Relaxed structures from a DFT study of interstitial Cu at the As core of the perfect 60° dislocation in AlAs (F-43m)

They can include metastable forms and reference structures, such as a clean host or a free molecule. Learned potentials proposed many of the starting structures, and made any amorphous part.

The defect in the dipole's cell (Al288As288Cu, charge -1), relaxed in r2SCAN:
577
Lattice="18.933 -19.7561 -0.9002 22.6942 19.7561 0.4501 0 0 16.0645" pbc="T T T"
As 24.84 -0.439 -0.275
As 23.038 -3.716 -0.012
Al 18.339 -2.879 -0.011
Al 25.341 -2.873 -0.014
Al 23.2 -6.18 0.123
As 16.093 -3.743 0.106
As 30.356 -3.433 0.145
As 20.665 -16.89 0.208
Al 23.049 -16.071 0.213
As 23.208 -13.592 0.23
Al 25.565 -12.79 0.24
As 25.623 -10.292 0.212
Al 20.947 -9.467 0.217
Al 27.962 -9.447 0.236
As 20.893 -7.004 0.155
As 27.973 -6.925 0.172
Al 16.268 -6.185 0.241
Al 30.309 -6.001 0.232
Al 16.137 -16.054 0.272
As 16.29 -13.597 0.335
Al 18.599 -12.759 0.267
As 18.64 -10.301 0.272
As 11.183 -0.666 0.264
Al 14.065 -9.456 0.415
As 13.997 -7.022 0.447
Al 32.889 -2.766 0.446
As 11.78 -10.284 0.53
Al 11.616 -3.057 0.477
Al 9.451 -6.363 0.639
As 40.442 -0.444 0.608
Al 35.955 0.438 0.648
As 7.133 -7.061 0.736
As 33.564 -0.366 0.711
As 9.419 -3.983 0.778
As 36.52 2.857 0.787
Al 5.111 -2.861 0.88
Al 34.491 7.06 0.911
As 5.503 -0.419 0.99
Al 7.858 0.375 1.033
Al 32.192 3.956 0.955
As 32.174 6.356 1.01
Al 1.187 0.435 1.052
As 8.82 2.734 1.105
As 29.929 3.125 1.067
Al 29.845 10.288 1.11
Al 11.352 3.444 1.239
As 11.327 6 1.216
Al 27.585 7.085 1.174
As 13.672 9.445 1.233
As 27.543 9.504 1.201
As 25.334 6.186 1.293
Al 13.664 6.92 1.29
As 20.681 9.445 1.323
Al 16.018 10.269 1.302
Al 22.987 10.287 1.295
As 23.031 12.743 1.326
As 16.08 12.757 1.306
Al 18.438 13.563 1.347
Al 25.335 13.603 1.285
As 16.279 2.844 1.416
Al 18.581 3.686 1.446
Al 25.467 3.742 1.351
As 18.423 6.153 1.358
Al 20.729 6.983 1.351
As 18.633 16.029 1.407
As 25.485 16.052 1.36
Al 21.008 16.879 1.413
As 14.472 -0.501 1.528
As 23.229 2.856 1.451
Al 16.717 0.393 1.635
As 21.39 -0.446 1.708
As 28.275 -0.368 1.719
Al 23.644 0.419 1.693
As 19.536 -3.723 2.012
As 26.628 -3.66 2.037
Al 21.813 -2.885 1.966
Al 30.255 0.928 1.999
As 24.409 -6.987 2.145
Al 14.926 -2.891 2.096
Al 28.968 -2.768 2.086
Al 19.558 -16.051 2.227
Al 22.061 -12.759 2.237
As 22.113 -10.287 2.225
Al 24.442 -9.467 2.212
As 17.434 -7.021 2.237
Al 19.715 -6.178 2.155
Al 26.733 -6.143 2.162
As 17.217 -16.908 2.266
As 19.729 -13.588 2.266
As 29.122 -10.315 2.259
Al 17.499 -9.467 2.284
As 31.48 -6.893 2.267
Al 15.194 -12.734 2.356
As 15.206 -10.295 2.396
Al 33.86 -6.141 2.41
Al 12.851 -6.191 2.479
As 12.717 -3.749 2.526
As 34.022 -3.658 2.461
Al 36.456 -2.869 2.523
Cu 10.886 -0.408 2.529
Al 10.634 -9.496 2.559
As 10.599 -7.09 2.633
As 37.005 -0.443 2.644
Al 39.381 0.418 2.628
Al 6.021 -6.224 2.76
Al 8.343 -3.07 2.791
Al 32.651 0.701 2.76
Al 35.52 3.792 2.814
As 6.054 -3.814 2.873
As 33.228 3.069 2.935
As 35.592 6.219 2.897
As 8.573 -0.711 2.97
As 2.252 -0.426 3.05
Al 31.038 7.126 3.039
Al 4.667 0.368 3.148
As 5.256 2.823 3.111
Al 7.687 3.596 3.124
Al 28.781 3.919 3.102
As 31.003 9.533 3.102
As 7.791 6.103 3.151
As 28.746 6.326 3.166
Al 10.155 6.917 3.195
Al 12.51 10.329 3.222
Al 26.405 10.309 3.225
As 12.7 2.769 3.273
As 14.904 6.137 3.317
Al 24.178 7.007 3.307
As 17.197 9.448 3.317
As 24.122 9.453 3.297
Al 19.524 10.269 3.333
As 26.416 12.736 3.278
Al 21.911 13.575 3.346
As 26.617 2.908 3.363
Al 15.027 3.649 3.387
Al 22.06 3.702 3.447
As 21.897 6.157 3.364
Al 17.229 6.971 3.355
As 19.582 12.735 3.352
As 22.099 16.032 3.411
Al 24.437 16.907 3.396
Al 13.22 0.303 3.456
As 19.786 2.856 3.478
As 17.946 -0.446 3.684
As 24.837 -0.436 3.745
Al 20.198 0.41 3.68
Al 27.057 0.495 3.683
As 23.035 -3.713 4.005
Al 18.352 -2.881 4
Al 25.34 -2.87 4.003
Al 23.199 -6.178 4.139
As 16.113 -3.758 4.104
As 20.67 -16.893 4.223
Al 23.057 -16.067 4.212
As 23.21 -13.589 4.241
As 25.624 -10.292 4.228
Al 20.947 -9.465 4.23
As 20.892 -7.002 4.17
As 27.973 -6.926 4.192
Al 16.282 -6.193 4.247
As 30.355 -3.432 4.162
Al 16.137 -16.053 4.286
As 16.29 -13.596 4.348
Al 18.599 -12.757 4.28
Al 25.569 -12.791 4.25
As 18.64 -10.298 4.286
Al 27.963 -9.449 4.258
Al 30.308 -6.001 4.25
Al 14.071 -9.469 4.417
As 14.014 -7.041 4.439
As 11.782 -10.285 4.541
Al 32.89 -2.765 4.462
Al 11.611 -2.891 4.593
As 40.447 -0.443 4.628
As 7.148 -7.026 4.75
Al 9.461 -6.285 4.657
As 33.565 -0.366 4.726
Al 35.957 0.437 4.663
As 9.425 -3.882 4.772
As 36.52 2.857 4.802
Al 5.09 -2.818 4.904
As 11.38 -0.441 4.865
Al 34.491 7.059 4.924
Al 9.055 0.362 5.038
Al 32.191 3.956 4.97
As 32.174 6.356 5.025
As 5.806 -0.509 5.079
Al 1.196 0.426 5.067
As 8.973 2.831 5.126
As 29.928 3.126 5.082
Al 29.855 10.317 5.129
Al 11.407 3.593 5.227
As 11.356 6.098 5.219
Al 27.59 7.096 5.193
As 13.685 9.47 5.25
As 27.553 9.518 5.218
As 25.338 6.192 5.311
Al 13.692 6.956 5.305
As 20.679 9.443 5.341
Al 16.028 10.281 5.32
Al 22.984 10.284 5.313
As 23.028 12.737 5.346
As 16.086 12.766 5.324
Al 25.332 13.595 5.305
As 16.284 2.829 5.434
Al 25.468 3.746 5.369
As 18.421 6.153 5.376
Al 20.726 6.982 5.369
Al 18.443 13.567 5.365
As 18.637 16.032 5.427
As 25.485 16.034 5.388
Al 21.013 16.88 5.433
As 14.621 -0.548 5.508
As 23.23 2.858 5.47
Al 18.577 3.687 5.465
As 21.383 -0.442 5.739
As 28.273 -0.368 5.735
Al 16.801 0.386 5.692
Al 23.639 0.421 5.716
As 19.536 -3.721 6.032
Al 21.812 -2.882 5.986
Al 30.254 0.927 6.009
As 26.626 -3.659 6.054
Al 14.975 -2.914 6.115
Al 28.966 -2.768 6.102
Al 19.557 -16.048 6.235
Al 22.06 -12.757 6.248
As 22.112 -10.285 6.239
Al 24.441 -9.467 6.226
As 24.407 -6.986 6.16
Al 19.714 -6.175 6.172
Al 26.732 -6.142 6.179
As 17.217 -16.906 6.28
As 19.728 -13.585 6.28
As 29.124 -10.324 6.285
Al 17.498 -9.464 6.299
As 17.433 -7.018 6.256
As 31.479 -6.894 6.285
Al 15.194 -12.734 6.369
As 15.206 -10.296 6.408
Al 33.859 -6.141 6.427
Al 12.874 -6.245 6.471
As 12.779 -3.829 6.495
As 34.021 -3.658 6.478
Al 36.455 -2.869 6.539
Al 10.631 -9.497 6.564
As 10.602 -7.09 6.63
Al 39.381 0.42 6.643
As 37.004 -0.443 6.661
Al 6.046 -6.205 6.785
Al 8.397 -3.061 6.834
Al 32.648 0.702 6.771
Al 35.519 3.793 6.828
As 6.096 -3.783 6.881
Al 12.803 0.246 6.912
As 33.228 3.069 6.949
As 35.592 6.22 6.911
Al 4.676 0.369 7.008
As 2.26 -0.425 7.072
As 5.262 2.824 7.103
Al 7.696 3.59 7.131
Al 28.781 3.917 7.119
Al 31.037 7.125 7.053
As 31.002 9.532 7.115
As 8.983 -0.708 7.216
As 12.644 2.739 7.223
As 7.797 6.097 7.157
As 28.746 6.325 7.183
Al 10.164 6.903 7.228
Al 12.51 10.327 7.242
Al 26.413 10.32 7.242
As 14.886 6.099 7.331
Al 24.179 7.011 7.324
As 17.19 9.433 7.335
As 24.128 9.459 7.313
As 26.436 12.751 7.296
As 26.618 2.908 7.38
Al 14.993 3.594 7.396
As 21.898 6.158 7.38
Al 17.212 6.95 7.374
Al 19.518 10.262 7.351
As 19.581 12.73 7.37
Al 21.91 13.574 7.364
As 22.102 16.031 7.434
Al 24.441 16.908 7.408
As 19.783 2.854 7.496
Al 22.057 3.702 7.465
Al 20.197 0.41 7.726
Al 27.058 0.495 7.7
As 17.949 -0.449 7.757
As 24.838 -0.436 7.764
As 23.035 -3.713 8.023
Al 18.352 -2.886 8.026
Al 25.339 -2.871 8.021
As 16.117 -3.761 8.15
As 20.668 -16.885 8.235
Al 23.055 -16.067 8.206
As 25.623 -10.294 8.241
Al 20.945 -9.462 8.245
As 20.891 -6.999 8.187
As 27.972 -6.927 8.208
Al 23.198 -6.178 8.155
As 30.353 -3.433 8.177
Al 16.135 -16.05 8.298
As 23.209 -13.589 8.251
Al 18.597 -12.753 8.293
Al 25.569 -12.793 8.257
As 18.638 -10.295 8.302
Al 27.962 -9.45 8.276
Al 16.282 -6.193 8.271
Al 30.307 -6.002 8.266
As 16.289 -13.595 8.363
Al 14.073 -9.48 8.435
As 14.018 -7.056 8.457
Al 11.653 -2.981 8.515
Al 32.885 -2.766 8.477
As 11.153 -0.6 8.453
As 11.78 -10.285 8.55
As 40.445 -0.441 8.644
Al 9.462 -6.343 8.671
As 33.556 -0.365 8.74
Al 35.946 0.44 8.675
As 7.144 -7.051 8.769
As 9.457 -3.959 8.786
As 36.518 2.857 8.816
Al 5.152 -2.848 8.918
Al 34.49 7.058 8.937
Al 32.192 3.954 8.984
As 32.174 6.354 9.039
As 5.697 -0.426 9.094
Al 1.194 0.438 9.073
As 29.929 3.123 9.097
Al 29.849 10.297 9.146
Al 8.12 0.368 9.169
As 8.848 2.761 9.169
Al 11.364 3.418 9.245
As 11.335 5.983 9.242
Al 27.586 7.089 9.209
As 27.547 9.509 9.234
As 25.335 6.189 9.327
Al 13.663 6.911 9.315
As 13.672 9.439 9.264
Al 16.016 10.265 9.334
Al 22.987 10.286 9.329
As 16.08 12.755 9.339
Al 25.347 13.609 9.319
As 16.247 2.803 9.448
Al 25.466 3.744 9.386
As 18.411 6.134 9.392
Al 20.718 6.974 9.384
As 20.68 9.439 9.357
As 23.04 12.744 9.361
Al 18.438 13.562 9.381
As 18.634 16.029 9.443
As 25.517 16.059 9.403
Al 21.009 16.881 9.448
As 14.395 -0.591 9.481
As 23.228 2.856 9.486
Al 18.551 3.661 9.477
Al 16.61 0.331 9.678
Al 23.645 0.42 9.738
As 21.394 -0.447 9.765
As 28.275 -0.369 9.752
Al 21.813 -2.887 10.007
Al 30.255 0.927 10.032
As 19.538 -3.724 10.058
As 26.627 -3.66 10.07
Al 14.937 -2.887 10.14
Al 28.967 -2.769 10.119
Al 19.551 -16.039 10.246
Al 24.439 -9.466 10.239
As 24.407 -6.986 10.176
Al 19.715 -6.178 10.193
Al 26.731 -6.143 10.195
As 17.212 -16.902 10.295
As 19.725 -13.578 10.295
Al 22.057 -12.753 10.258
As 22.11 -10.282 10.253
As 29.124 -10.34 10.295
Al 17.498 -9.467 10.319
As 17.434 -7.021 10.279
As 31.477 -6.902 10.299
Al 15.195 -12.739 10.388
As 15.208 -10.302 10.427
Al 33.856 -6.146 10.441
Al 12.866 -6.259 10.482
As 12.757 -3.849 10.498
As 34.015 -3.661 10.492
Al 10.632 -9.519 10.584
Al 36.447 -2.87 10.552
Al 39.36 0.427 10.647
As 10.601 -7.118 10.653
As 36.99 -0.442 10.672
Al 6.051 -6.208 10.797
Al 8.446 -3.096 10.839
Al 32.649 0.701 10.791
Al 35.52 3.792 10.844
As 6.129 -3.777 10.906
As 35.592 6.219 10.925
As 33.228 3.067 10.965
As 2.26 -0.414 11.081
Al 4.647 0.434 11.1
As 5.235 2.864 11.133
Al 28.781 3.913 11.134
Al 31.036 7.115 11.07
As 31 9.52 11.132
As 9.018 -0.726 11.167
Al 7.669 3.627 11.167
As 7.786 6.118 11.181
As 28.744 6.32 11.199
Al 10.166 6.881 11.234
As 12.668 2.689 11.289
As 14.884 6.11 11.346
Al 24.176 7.009 11.339
As 17.19 9.434 11.349
As 24.128 9.459 11.329
Al 12.507 10.318 11.254
Al 26.413 10.319 11.257
As 26.44 12.754 11.311
Al 13.161 0.204 11.405
As 26.617 2.905 11.395
Al 14.987 3.616 11.408
As 21.894 6.154 11.395
Al 17.213 6.952 11.386
Al 19.519 10.263 11.365
As 19.583 12.731 11.384
Al 21.914 13.575 11.377
As 22.109 16.034 11.445
Al 24.45 16.91 11.421
As 19.773 2.848 11.508
Al 22.05 3.697 11.479
As 17.901 -0.456 11.722
Al 20.163 0.401 11.721
Al 27.062 0.493 11.717
As 24.843 -0.438 11.781
As 23.037 -3.717 12.042
Al 18.339 -2.883 12.042
Al 25.341 -2.873 12.038
As 20.652 -16.88 12.248
Al 23.029 -16.038 12.237
As 20.891 -7.004 12.207
As 27.974 -6.931 12.222
Al 23.199 -6.182 12.173
As 16.103 -3.762 12.156
As 30.354 -3.436 12.193
Al 16.136 -16.05 12.319
As 23.201 -13.569 12.269
Al 18.598 -12.755 12.315
Al 25.561 -12.776 12.279
As 18.637 -10.297 12.323
As 25.62 -10.283 12.257
Al 20.946 -9.467 12.265
Al 27.965 -9.456 12.287
Al 16.275 -6.197 12.29
Al 30.308 -6.005 12.281
As 16.288 -13.593 12.386
As 11.139 -0.615 12.433
Al 14.073 -9.486 12.453
As 14.013 -7.063 12.471
Al 11.624 -3.003 12.509
Al 32.886 -2.766 12.494
As 11.781 -10.296 12.571
As 40.417 -0.44 12.644
Al 9.46 -6.361 12.689
Al 35.951 0.44 12.695
As 7.14 -7.056 12.784
As 9.443 -3.977 12.82
As 33.56 -0.366 12.759
As 36.519 2.859 12.835
Al 5.148 -2.845 12.934
Al 32.192 3.951 13.001
Al 34.491 7.05 12.956
As 5.71 -0.429 13.114
Al 1.147 0.448 13.066
As 29.929 3.12 13.113
As 32.174 6.349 13.056
Al 8.167 0.333 13.156
As 8.848 2.752 13.175
Al 27.585 7.086 13.223
As 27.544 9.507 13.25
Al 29.847 10.291 13.16
Al 11.361 3.434 13.263
As 11.333 5.99 13.262
As 25.333 6.186 13.341
Al 13.663 6.916 13.332
As 13.671 9.441 13.28
Al 16.016 10.265 13.349
Al 22.987 10.288 13.344
Al 25.347 13.606 13.334
Al 25.465 3.741 13.4
As 18.414 6.143 13.407
Al 20.721 6.978 13.399
As 20.68 9.442 13.372
As 23.039 12.745 13.376
As 16.078 12.754 13.353
Al 18.436 13.562 13.393
As 25.518 16.057 13.415
As 16.254 2.827 13.463
As 23.227 2.854 13.498
Al 18.562 3.673 13.493
As 18.629 16.028 13.454
Al 21.002 16.879 13.455
As 14.424 -0.539 13.576
Al 16.671 0.371 13.679
Al 23.636 0.418 13.745
As 21.38 -0.448 13.762
As 28.279 -0.371 13.768
Al 21.808 -2.887 14.02
Al 30.258 0.925 14.049
As 19.531 -3.724 14.069
As 26.629 -3.662 14.085
Al 14.924 -2.917 14.139
Al 28.969 -2.771 14.135
As 24.409 -6.988 14.194
Al 19.711 -6.178 14.209
Al 26.733 -6.144 14.208
As 17.215 -16.906 14.314
Al 19.553 -16.047 14.274
As 19.727 -13.585 14.315
Al 22.059 -12.758 14.289
As 22.112 -10.287 14.274
As 29.123 -10.336 14.312
Al 17.495 -9.465 14.339
Al 24.44 -9.467 14.261
As 17.428 -7.017 14.299
As 31.478 -6.899 14.316
Al 15.193 -12.73 14.41
As 15.201 -10.29 14.456
Al 12.865 -6.263 14.495
Al 33.857 -6.144 14.457
As 12.74 -3.849 14.503
As 34.019 -3.661 14.508
Al 10.632 -9.523 14.601
Al 36.452 -2.87 14.569
As 10.6 -7.123 14.673
As 37 -0.443 14.691
Al 39.375 0.421 14.674
Al 6.049 -6.211 14.813
Al 32.652 0.702 14.81
As 6.12 -3.78 14.921
Al 8.434 -3.089 14.864
Al 35.521 3.793 14.864
As 35.592 6.221 14.947
As 33.229 3.069 14.984
As 2.186 -0.415 15.062
Al 4.536 0.455 15.05
As 5.223 2.867 15.138
Al 28.781 3.911 15.149
Al 31.036 7.113 15.085
As 30.999 9.518 15.147
As 8.957 -0.702 15.221
Al 7.664 3.631 15.171
As 7.781 6.123 15.191
As 28.744 6.318 15.213
As 12.672 2.743 15.324
Al 10.159 6.887 15.251
As 24.128 9.459 15.344
Al 12.507 10.32 15.27
Al 26.413 10.319 15.273
As 26.437 12.754 15.328
As 26.617 2.904 15.41
Al 15.009 3.638 15.437
As 14.889 6.125 15.365
As 21.898 6.157 15.41
Al 17.22 6.961 15.404
Al 24.179 7.01 15.354
As 17.191 9.44 15.365
Al 19.52 10.265 15.38
As 19.579 12.732 15.398
Al 21.908 13.574 15.391
Al 24.429 16.904 15.427
Al 13.217 0.312 15.498
As 19.782 2.853 15.522
Al 22.058 3.7 15.494
As 22.094 16.032 15.454
As 17.916 -0.447 15.73
Al 20.178 0.406 15.729
Al 27.06 0.492 15.73
